Q: What does r2SCAN give for an In atom (bonded to 5 O; 3.72 Å from the defect) at interstitial H (charge -1; as H on metal; nearest metals Zn at 1.6 Å, Zn at 1.8 Å, Ga at 2.8 Å, Ga at 3.0 Å and In at 3.1 Å) in melt-quenched amorphous InGaZnO$_4$ (quench rate 3 K/ps) (remark: not checked against measurements; a learned potential made the glass; usually not the lowest form at this charge; without the cell's charged background, about 0.2 eV higher per unit of positive charge; with the core hole its sign may differ)?
A: The In 1s binding energy shift in the initial-state approximation, relative to the In mean in the pristine film is 0.00 eV and the In 1s binding energy shift without final-state effects, relative to the same atom in the absence of the defect is 0.05 eV.